{"compound": "ordered Cd0.8Hg0.2O", "space_group": "C2/m", "system": "(100) slab, 14.4 Å thick", "method": "optPBE-vdW", "remark": "doubtful: it includes the strain energy of another functional's geometry", "specific surface energy [J/m2]": 1.5}
{"compound": "Ta4WRu", "space_group": "P4/mmm", "system": "(110) surface, 9.0 Å film", "method": "r²SCAN+SOC", "remark": "doubtful: it includes the strain energy of another functional's geometry", "specific surface energy [J/m2]": 2.9}
{"compound": "Pb4SnS4Se", "space_group": "Cm", "system": "(010) surface, 4.2 Å film", "method": "PET-OMat-S (machine-learned potential)", "specific surface energy [J/m2]": 0.2}
{"compound": "SnSi8C", "space_group": "R3m", "system": "(11-20) slab, 7.5 Å thick", "method": "HISS", "remark": "doubtful: it includes the strain energy of another functional's geometry", "specific surface energy [J/m2]": 1.0}
{"compound": "SrZnO2", "space_group": "Pnma", "system": "(100) surface, 5.8 Å film", "method": "BEEF-vdW", "remark": "doubtful: it includes the strain energy of another functional's geometry", "specific surface energy [J/m2]": 1.0}
{"compound": "TaPd2", "space_group": "Immm", "system": "(010) slab, 3.8 Å thick", "method": "rev-vdW-DF2", "remark": "doubtful: it includes the strain energy of another functional's geometry", "specific surface energy [J/m2]": 2.6}
{"compound": "Ca2ZrO4", "space_group": "Pbam", "system": "(010) slab, 4.9 Å thick", "method": "SCAN+rVV10", "remark": "doubtful: it includes the strain energy of another functional's geometry", "specific surface energy [J/m2]": 1.5}
{"compound": "orthorhombic lanthanum yttriate", "system": "(001) slab, 11.7 Å thick", "method": "HISS", "remark": "doubtful: it includes the strain energy of another functional's geometry", "specific surface energy [J/m2]": 1.2}